Computed values

crystal; space group; functional; mean Bader basin volume V_Bader of Cs [Å³]; mean Bader basin volume V_Bader of Ta [Å³]; mean Bader basin volume V_Bader of O [Å³]
Cs3Ta5O14 (cesium tantalum oxide); P31m, trigonal; DFT (r2SCAN); 35.2; 11.5; 18.2